Task: estimate the DFT-r2SCAN result for LuAu$_2$Zn [R$\bar{3}$m, No. 166].
Answer: density ρ 13.98 g/cm³, energy above the lowest-energy combination of other phases 53 meV/atom, energy of cohesion 3.81 eV per atom and total density of states (TDOS) at E$_F$ 0.39 per eV per atom

Task: estimate the r2SCAN+rVV10 result for Fe$_2$SbSe$_4$Cl [C2/c, No. 15].
Answer: density ρ 4.90 g/cm³ and energy of cohesion 3.53 eV per atom

Task: estimate the r2SCAN+U result for LiCuCoF$_6$ [Cmmm, No. 65].
Answer: density ρ 4.06 g/cm³ and energy above the lowest-energy combination of other phases 22 meV/atom

Task: estimate the DFT-r2SCAN result for Y$_4$CoC$_2$O [P6$_3$/mmc, No. 194] (no spin).
Answer: density ρ 5.58 g/cm³, energy of cohesion 5.82 eV per atom and total density of states (TDOS) at E$_F$ 0.365 per eV per atom

Q: What does r2SCAN+U give for Rb$_2$MnV$_2$O$_6$Cl$_2$ [Cm, No. 8]?
A: The density ρ is 3.32 g/cm³ and the energy above the lowest-energy combination of other phases is 9 meV/atom.

Q: What does DFT-r2SCAN give for KLiTe [P4/nmm, No. 129]?
A: The density ρ is 3.20 g/cm³, the energy above the lowest-energy combination of other phases is -57 meV/atom and the energy of cohesion is 2.83 eV per atom.

Q: What does DFT-r2SCAN give for MgNi$_2$WN$_4$ [I4/mmm, No. 139]?
A: The density ρ is 8.54 g/cm³, the energy above the lowest-energy combination of other phases is 272 meV/atom, the energy of cohesion is 5.04 eV per atom and the total density of states (TDOS) at E$_F$ is 0.22 per eV per atom.

Task: estimate the r2SCAN+rVV10 result for KF$_3$ [R$\bar{3}$m, No. 166].
Answer: density ρ 2.84 g/cm³, energy above the lowest-energy combination of other phases 9 meV/atom and energy of cohesion 2.50 eV per atom

Task: estimate the DFT-r2SCAN result for L10 MnGa [P4/mmm].
Answer: density ρ 7.33 g/cm³, energy of cohesion 3.27 eV per atom and total density of states (TDOS) at E$_F$ 0.331 per eV per atom

Q: What does r2SCAN+U+rVV10 give for Na$_4$MnCl$_5$ [Cmcm, No. 63]?
A: The density ρ is 2.49 g/cm³.

Task: estimate the r2SCAN+rVV10 result for KTl$_2$GaF$_6$ [C2/m, No. 12].
Answer: density ρ 6.34 g/cm³, energy above the lowest-energy combination of other phases -7 meV/atom and energy of cohesion 4.03 eV per atom

Task: estimate the DFT-PBE result for Li2FeCrO4 [P2/c].
Answer: density ρ 4.42 g/cm³, energy above the lowest-energy combination of other phases 32 meV/atom and energy of cohesion 4.89 eV per atom

Task: estimate the r2SCAN+D4 result for (C$_4$H$_7$N)$_2$(Br$_2$) [P$\bar{1}$, No. 2].
Answer: density ρ 1.71 g/cm³

Task: estimate the DFT-r2SCAN result for HfNiSi [Pnma, No. 62].
Answer: density ρ 10.18 g/cm³, energy above the lowest-energy combination of other phases -45 meV/atom, energy of cohesion 6.14 eV per atom and total density of states (TDOS) at E$_F$ 0.12 per eV per atom

Experiment gives CuS (P63/mmc) a cohesive energy of 670.2 kJ/mol (standard enthalpy of atomisation at 298 K). Experiment gives CuS (covellite, P63/mmc) a density of 4.671 g/cm³ (synthetic).
Q: What does DFT-PBE give for CuS [Pa$\bar{3}$, No. 205] (no spin)?
A: The density ρ is 4.90 g/cm³ and the energy of cohesion is 3.38 eV per atom.

Task: estimate the DFT-r2SCAN result for LiZrRhPb [F$\bar{4}$3m, No. 216].
Answer: density ρ 9.17 g/cm³, energy above the lowest-energy combination of other phases 286 meV/atom, energy of cohesion 4.21 eV per atom and total density of states (TDOS) at E$_F$ 0.60 per eV per atom